First-principles data

| Compound | Symmetry | System | Theory | Remark | Result |
|---|---|---|---|---|---|
| Mg₄N₂HF | Imma, #74 | - | LC-ωPBE | - | onset of strong absorption (10 per μm) 8.965 eV; reflectance at 589 nm 6.169 %; refractive index at 589 nm 1.661; extinction coefficient at 589 nm 0.000; refractive index at 193 nm 1.807; extinction coefficient at 193 nm 0.000 |
| InGaSe2 | P3m1 | sheet, 1 layer | HSE06@PBE | - | computed smallest direct gap 2.423 eV |
| tantalum tungsten vanadium carbide (Ta₂W₂VC₅) | I4/mmm, #139 | neutral interstitial oxygen (Oᵢ), 50-atom cell, from the pure elements | r²SCAN+D3(BJ)-ATM | doubtful: it includes the strain energy of another functional's geometry | formation energy 2.35 eV |
| thallium hafnium selenide (Tl₂HfSe₃) | P2₁/m, #11 | ultrathin sheet, 2 layers | HISS+SOC | - | electron affinity 3.27 eV |
| Co3PdNi | Cmcm | - | SevenNet-0 (machine-learned potential) | - | volume 11.9 Å³ per atom |
| YPo | Fm3̄m, #225 | (001) surface, 9.4 Å film | DFT-HSE06 | doubtful: it includes the strain energy of another functional's geometry | surface energy 0.29 J/m² |
| Au-Ag compound Au₂Ag₇ | P6̄2m, #189 | (101̄0) surface, 13.7 Å film | PET-OMat-S (machine-learned potential) | - | surface energy 0.71 J/m² |
| Sn4Cd3HgS8 | P-3m1 | - | PET-OMat-S (machine-learned potential) | doubtful: the cell and its end members may not have kept one structure | energy of mixing from SnHgS2 and SnCdS2 in the P-3m1 structure 161.7 meV/atom |
| In3Ga2As3Sb2 | Imm2 | (100) surface, 6.5 Å film | HISS | - | ionization potential 5.09 eV |
| GaAlBAs3 | Cm | - | WC | doubtful | mean electron effective mass 0.33 electron masses |
| Ca3Bi2Sb | P63/mcm | (10-10) surface, 7.2 Å film | DFT-PBEsol | - | surface energy 0.62 J/m² |
| barium hafnium iron oxide (Ba₃HfFe₂O₉) | P3̄m1, #164 | neutral oxygen vacancy (VO) (next to 2 Fe), 30-atom cell | DFT-PBEsol | doubtful: the moment doesn't fit the electron count, so bands are partly filled on this k-mesh | net spin moment of the cell 15.82 μB; largest spin moment on one atom 3.294 μB |
| La-In-Sn compound La₃InSn₃ | C2/m, #12 | (001) surface, 14.7 Å film | DFT-HSE06 | - | work function 3.00 eV |
| Y₆P₅Bi | C2/m, #12 | - | DFT-PBEsol | - | volume 23.3 Å³ per atom |
| La₆PSb₅ | C2/m, #12 | (010) surface, 6.8 Å film | DFT-PBEsol | doubtful | density of states within about 0.2 eV of the Fermi level 0.643 states/eV per atom |
| trirutile Cr₂TeO₆ | - | (001) surface, 4.6 Å film | HSE03 | - | net magnetic moment 0.67 μB per atom |
| CaPd6In6 | C2/m | neutral In vacancy (14-fold site), 26-atom cell, from the pure elements | PET-OMat-S (machine-learned potential) | - | formation energy 1.50 eV |
| Au-Zn compound AuZn | P2₁3, #198 | (001) surface, 5.0 Å film | HISS+SOC | doubtful: it includes the strain energy of another functional's geometry | surface energy 0.92 J/m² |
| Ti-Ni compound Ti₃Ni | - | (001) surface slab, about 8 Å thick | HISS | - | work function 3.94 eV |
| ScSe5 | Cmcm | - | r²SCAN+D3(BJ) | - | volume 25.7 Å³ per atom |
| Hf2Al | I4/mcm | (100) surface, 13.5 Å film | DFT-PBEsol | - | work function 3.45 eV |
| Ta-W compound Ta₂W₃ | P4/mmm, #123 | (101) surface, 12.5 Å film | PET-OMAD-S (machine-learned potential) | - | surface energy 3.67 J/m² |
| tungsten iron silicide (W₂Fe₃Si) | P6₃/mmc, #194 | (101̄0) surface, 8.1 Å film | DFT-PBEsol | - | density of states within about 0.2 eV of the Fermi level 1.241 states/eV per atom; spin polarisation near the Fermi level -28.13 %; largest spin moment on one atom 2.289 μB |
| nickel palladium silicide (NiPdSi) | P6̄2m, #189 | - | DFT-r2SCAN | - | density 8.490 g/cm³; mean distance to the nearest neighbour 2.419 Å; lattice constant a 6.563 Å; lattice constant c 3.039 Å; mean distance from Pd to its 4 nearest neighbours 2.384 Å; mean distance from Ni to its 4 nearest neighbours 2.538 Å |
| ordered In₀.₆Ga₀.₄P₀.₈Sb₀.₂ | Cm, #8 | - | DFT-PBEsol | - | formation energy -0.22 eV per atom |
| yttrium scandium oxide (YScO₃) | R3̄, #148 | (101̄1) surface, 18.2 Å film | DFT-PBEsol | - | electron affinity 1.43 eV |
| chromium ruthenium silicide (CrRu₅Si₄) | P4/mmm, #123 | (110) surface, 8.2 Å film | DFT-PBEsol | not the ground state | net magnetic moment 0.16 μB per atom |
| TiTaMo2 | P4/mmm | - | DFT-r2SCAN | - | lattice constant a 4.514 Å; lattice constant c 3.180 Å |
| MgBeSi₂AsP₃ | P1, #1 | - | DFT-r2SCAN | - | bulk modulus 85 GPa |
| Fe-Ni-Al compound Fe₃Ni₄Al | I4/mmm, #139 | - | MACE-MPA-0 (machine-learned potential) | - | volume 11.7 Å³ per atom |
| Ta-Zn compound Ta₆Zn₇ | R3̄m, #166 | - | HSE12s | - | density of states within about 0.4 eV of the Fermi level 0.394 states/eV per atom |
| Hf-Pt-Ni-Zn compound HfPtNiZn | I4̄m2, #119 | (100) surface, 4.0 Å film | HSEsol | - | density of states within about 0.2 eV of the Fermi level 0.349 states/eV per atom |